Q: What does r2SCAN meta-GGA give for an In atom (bonded to 6 O; 3.62 Å from the defect) at interstitial H (charge -1; as H on metal; nearest metals Zn at 1.7 Å, In at 1.8 Å, In at 2.8 Å, Ga at 3.3 Å and Zn at 3.5 Å) in InGaZnO4 quenched into the amorphous state at 3 K ps⁻¹ (remark: not checked against measurements; a learned potential made the glass; usually not the lowest form at this charge; without the cell's charged background, about 0.2 eV higher per unit of positive charge; with the core hole its sign may differ)?
A: The initial-state indium 1s core-electron binding energy minus its mean value in the film without defects is 0.11 eV and the initial-state indium 1s core-electron binding energy minus that of the same atom without the defect is -0.14 eV.

Task: estimate the scalar-relativistic r2SCAN result for a free pair of neutral rubidium and rhodium atoms (lowest electronic state found, relative to the separated-atom limit) (remark: not checked against measurements).
Answer: interaction energy at a separation of 1.3 Å 44.87 eV, interaction energy at a separation of 1.4 Å 27.71 eV, interaction energy at a separation of 1.5 Å 16.69 eV, interaction energy at a separation of 1.6 Å 9.642 eV, interaction energy at a separation of 1.8 Å 2.479 eV and interaction energy at a separation of 2 Å 0.015 eV

Q: What does harmonic transition-state theory on r2SCAN+rVV10//rev-vdW-DF2 give for AlClI3* → AlClI2* + I* on the Al-terminated Al3Ta(110) surface (remark: the same calculation in rev-vdW-DF2 missed its lab check on barriers)?
A: The lg(k_rev/s⁻¹) at 300 °C, site-normalised, unit coverages is 4.7.

Task: estimate the transition-state theory on optB88-vdW//r2SCAN+rVV10 result for the reaction O-H* + HfCp(OMe)3 → O-Hf(OMe)3* + CpH (HfCp(OMe)3 = (cyclopentadienyl)trimethoxohafnium) on amorphous Al2O3 with 7.2 OH per nm² (1.11 nm² cell, gas at 10 Pa) (remark: r2SCAN+rVV10 missed its lab check on sticking probabilities; a higher saddle may lie on the way; a lower path may exist; crowded by its periodic images; one patch of a glass that a learned potential made; other bonds change too; the slab has a lower form; with estimated vibrations).
Answer: log10 of the site-normalized net reaction rate in s⁻¹ at 150 °C, with competing channels neglected 1.1, log10 of the site-normalized net reaction rate in s⁻¹ at 250 °C, with competing channels neglected 2.5, log10 of the site-normalized net reaction rate in s⁻¹ at 350 °C, with competing channels neglected 1.2 and log10 of the site-normalized net reaction rate in s⁻¹ at 450 °C, with competing channels neglected 0.3

Task: estimate the r2SCAN meta-GGA result for an O atom (bonded to 2 In and 1 Ga; 1.89 Å from the defect) at interstitial H (charge +1; as a hydroxyl; nearest metals In at 2.4 Å, Ga at 2.6 Å, In at 2.7 Å, In at 2.9 Å and Ga at 3.2 Å) in amorphous In-Ga oxide (In:Ga = 3:1) (remark: not checked against measurements; a learned potential made the glass; without the cell's charged background, about 0.2 eV higher per unit of positive charge; with the core hole its sign may differ).
Answer: initial-state oxygen 1s core-electron binding energy minus its mean value in the film without defects 0.09 eV and initial-state oxygen 1s core-electron binding energy minus that of the same atom without the defect 0.25 eV

Q: What does HSE06 on r2SCAN geometries give for an O atom (bonded to 3 In and 1 Zn; 3.58 Å from the defect) at interstitial H (charge +1; as a hydroxyl; nearest metals Zn at 2.2 Å, Ga at 2.5 Å, In at 2.7 Å, In at 2.7 Å and In at 2.7 Å) in amorphous multicomponent oxide with In, Ga and Zn cations in a mole ratio of 5:1:3 (remark: such values missed their lab check; a learned potential made the glass; the structure isn't a minimum in HSE06)?
A: The ¹⁷O quadrupole coupling C_Q (eQV_zz/h) is -2.68 MHz.

Q: What does LC-ωPBE-D3(BJ)/SMD//B3LYP-D4 give for the neutral hydrolysis of the Si(OH)2-Si backbond in water on an edge of the H-capped Si10 cage model of Si(100) (direct mechanism in pure water, no adduct, 3 extra explicit H2O) (remark: this method missed its lab check)?
A: The G(reactant complex) − G(separated reactants) at 25 °C is 9.2 kJ mol⁻¹, the first-step activation free energy measured from the separated reactants (Si–O formation with Si–Si scission and H transfer, 25 °C) is 81.8 kJ mol⁻¹, the Gibbs free energy of the intermediate (bond cleaved, new group on the central atom) relative to the separated reactants at 25 °C is 74.2 kJ mol⁻¹, the G_rel of the 2nd TS (2 H transfers, T = 25 °C, zero at isolated reactants) is 75.2 kJ mol⁻¹ and the Gibbs energy ΔG of the post-reactive complex relative to the reactants at infinite separation (25 °C) is -69.7 kJ mol⁻¹.

Q: What does PBEsol ΔSCF on r2SCAN geometries give for a sulfur–hydrogen defect pair (S_O–H_i) in monoclinic HfO2 (P21/c) (charge +1, on the O site with 3 Hf at 2.04 to 2.14 Å, atom: O with 1 H at 0.98 Å, 3 Hf at 2.22 to 2.27 Å, 2 O at 2.53 to 2.66 Å and 1 S at 2.67 Å, 1.0 Å from the defect) (remark: such values missed their lab check)?
A: The ΔEB(O 1s) relative to the same site in the perfect lattice is 1.99 eV and the O 1s core-level binding energy shift relative to the average over O sites in the perfect crystal is 1.76 eV.

Q: What does ωB97M-V//PBE0-D3(BJ) give for the gas-phase reaction GeF(OH)3 → Ge(OH)3 + F?
A: The BDE at 298 K is 530.0 kJ mol⁻¹, the ΔG_rxn at 298 K and 1 bar is 490 kJ mol⁻¹, the ΔG_rxn at 500 K and 1 bar is 462 kJ mol⁻¹ and the ΔG_rxn at 700 K and 1 bar is 434 kJ mol⁻¹.

Q: What does HSE06 on r2SCAN+rVV10 geometries give for a free-standing Hf0.5Zr0.5O2 slab (parent phase: tetragonal P42/nmc, orientation: (110), cation layers: 6) (indexed using lattice parameters 3.6, 3.6 and 5.2 Å, alternating planes of hafnium and zirconium, uptake of 2 HCl per 26 Å² cell on each face) (remark: this method missed its lab check; it may have no barrier to the lower form; sensitive to the arrangement of H; only metastable; the k-mesh can miss a band edge)?
A: The bulk-referenced ionization potential (average of the two surfaces) is 9.62 eV.

Task: estimate the TASK result for interstitial C near the interface of SiO2 with the polar 4H-SiC faces, (0001) and (000-1) (6.1 Å into the 4H-SiC from interface 2, the C face, (000-1), of 4H-SiC against SiO2, bonded to 1 C + 2 Si at charge +2, bonded to 4 Si at charge -2) (remark: one site in one model; a lower state of another sort isn't counted; the defect moves or rebonds away from this site; the same calculation in HSE06 missed its lab check).
Answer: U_eff (q = 0) 1.01 eV and U_eff (q = -1) -0.07 eV

Task: estimate the transition-state theory on optB88-vdW//r2SCAN+rVV10 (no better than guessing on published processes) result for the initial uptake of (tert-butyl)phosphine with no inhibitor on bare Si(100), with buckled dimers (p(2×2)) versus amorphous Si2N2O with 1.7 NH2, 3.4 OH and 3.4 NH per nm² (precursor at 10 Pa) (remark: r2SCAN+rVV10 missed its lab check on sticking probabilities; first steps on ideal surfaces, not a film's selectivity; one patch of a glass that a learned potential made; the limits are for a further step that takes 1 s or no time; the slab has a lower form; this approach missed its lab check on selectivity; uptake on bare Si may be too low).
Answer: lower bound on log10 of the ratio of the uptake rate on bare Si to that on Si2N2O at 400 °C 13.0, lower bound on log10 of the ratio of the uptake rate on bare Si to that on Si2N2O at 500 °C 9.8, lower bound on log10 of the ratio of the uptake rate on bare Si to that on Si2N2O at 600 °C 8.7, upper bound on log10 of the ratio of the uptake rate on bare Si to that on Si2N2O at 400 °C 15.2, upper bound on log10 of the ratio of the uptake rate on bare Si to that on Si2N2O at 500 °C 15.4 and upper bound on log10 of the ratio of the uptake rate on bare Si to that on Si2N2O at 600 °C 14.2

Task: estimate the PBEsol ΔSCF on r2SCAN+rVV10 geometries result for an S atom (bonded to 2 O, and to Ni of the surface) of intact adsorbed SO2 on bare NiAl(110) surface (surface concentration Γ = 1.08 nm⁻²) (remark: not checked against measurements).
Answer: sulfur 2p3/2 core-electron binding energy shift (ΔCEBE) from S bonded to 2 O in gaseous SO2, after addition of the work function of the surface without adsorbate -5.22 eV

Q: What does rev-vdW-DF2 give for N2 adsorbed on Mo/Si-terminated tetragonal MoSi2(110)?
A: The closest N(ads)–Mo(surf) contact is 2.08 angstrom and the d(N–N) in the adsorbate is 1.12 angstrom.

Q: What does r2SCAN on r2SCAN+rVV10 geometries give for one Ar atom in amorphous Si2N2O (at one cell's bottleneck, in a ring of 6 Si, 5 N and 1 O atoms, centred 1.56 Å from the nearest atom of the undisturbed glass, closest contact Ar to O 2.23 Å) (remark: not checked against measurements; a learned potential made the glass; counted from a lower form of the glass)?
A: The percolation barrier for diffusion through the glass, measured from the deepest site is 5.88 eV.

Task: estimate the r2SCAN meta-GGA result for an O atom (bonded to 3 Ga at 1.80 to 1.91 Å) in amorphous multicomponent oxide with In, Ga and Zn cations in a mole ratio of 1:2:1 (undefected host, quenched structure no. 1) (remark: such values missed their lab check; a learned potential made the glass).
Answer: ¹⁷O quadrupole coupling C_Q (eQV_zz/h) 5.29 MHz and asymmetry parameter of the nuclear quadrupole interaction 0.33

Task: estimate the ωB97M-V//ωB97X-D3(BJ) result for the gas-phase dissociation InH2(OMe)⁺ → InH(OMe)⁺ + H (remark: not checked against measurements).
Answer: dissociation energy (T = 0 K) 1.22 eV

Q: What does HSE06 on r2SCAN geometries give for an O atom (bonded to 1 In and 3 Zn; 3.68 Å from the defect) at interstitial H (charge +1; as a hydroxyl; nearest metals Zn at 2.2 Å, Zn at 2.3 Å, In at 2.4 Å, Zn at 2.8 Å and In at 2.9 Å) in amorphous In-Zn-O with In:Zn = 1:1 (remark: such values missed their lab check; a learned potential made the glass)?
A: The ¹⁷O quadrupole coupling C_Q (eQV_zz/h) is 3.38 MHz.

Task: estimate the r2SCAN+rVV10 result for one potassium atom on an unsupported 1H-MoSe2 monolayer with a pair of selenium vacancies stacked directly above one another in the two faces (adatom binding site, substrate supercell of 79 atoms).
Answer: HOMO energy relative to the vacuum level on the atom's side -4.31 eV and lowest unoccupied molecular orbital (LUMO) energy with respect to the vacuum on the atom's side of the sheet -3.72 eV

Task: estimate the HSE06 ΔSCF on r2SCAN+rVV10 geometries result for a Si atom (in a molecule with no bond to the surface; bonded to 3 O and C) of intact adsorbed SiPh(OMe)3 on amorphous SiO2 bearing 4.1 silicon-bound CH3 groups per square nanometer (surface concentration Γ = 0.69 nm⁻²) (remark: not checked against measurements; one small patch, and a learned potential made the glass).
Answer: core-level Si 2p3/2 binding-energy shift (relative to Si bonded to 3 O and C in gaseous SiPh(OMe)3) -0.69 eV

Task: estimate the PBEsol on r2SCAN geometries result for germanium on a ruthenium site at a coherent twin boundary (CTB) on (10-11) in Ru (P63/mmc) (remark: not checked against measurements).
Answer: segregation energy at the smaller site in the fault plane (negative = bound) -0.658 eV

Q: What does r2SCAN+rVV10 give for Fe single atom on free-standing 1L 1H-MoS2 with three S column vacancies about one ring (at the highest point of the minimum-energy path through the sheet)?
A: The perpendicular distance from the mid-plane of the sheet is 0.00 angstrom, the QB(Fe) is -0.12 e, the m_Hirshfeld(Fe) is 2.00 μ_B, the spin moment of the whole cell (N↑ − N↓) is 2 μ_B, the nearest-neighbour Fe–Mo distance is 2.21 angstrom and the sheet distortion energy (E_dist) is 1.06 eV.

Task: estimate the PBE0-D3(BJ)//ωB97X-D3(BJ) result for the gas-phase dissociative electron attachment e⁻ + ZnCp2 → ZnCp⁻ + Cp (remark: not checked against measurements).
Answer: thermodynamic energy threshold E_thr at 0 K 0.66 eV

Q: What does ωB97M-V//ωB97X-D3(BJ) give for the CHBr⁻ + H dissociation channel of isolated CH2Br⁻ (remark: not checked against measurements)?
A: The dissociation energy (T = 0 K) is 3.81 eV.